First-principles data

Calculations on NiRh2Sn [Fm-3m] with rSCAN yield a density of states N(E) averaged over approximately E<sub>F</sub> ± 0.2 eV of 1.173 states/eV per atom, a mean Fermi velocity ⟨v<sub>F</sub>⟩ of 1.843 10⁵ m/s, a spin polarisation of the electronic states near the Fermi level of -83.59 % and a largest on-site spin moment of 0.897 μB.
With DFT (r2SCAN), we obtain for a freestanding sheet of Nb<sub>2</sub>CO<sub>2</sub> a density of states N(E) averaged over approximately E<sub>F</sub> ± 0.2 eV of 0.189 states/eV per atom.